Calculations on Ba2 Bi1 O6 Sc1 (Fm3̄m) with r2SCAN yield a density ρ of 7.04 g/cm^3, an E_hull (compound itself excluded from the hull) of -98 meV atom⁻¹ and an atomisation energy per atom of 5.42 eV/atom. Calculations on Ni3Si (Pm-3m) with BEEF-vdW yield a net spin moment of 0.00 μ_B/atom. Calculations on Co1 Fe1 Ge1 Ru1 (F4̄3m) with PBE yield a ΔH_f of -0.13 eV/atom. With r2SCAN, we obtain for Co2AlSi2 (P-3m1) a calculated band gap of 0.00 eV.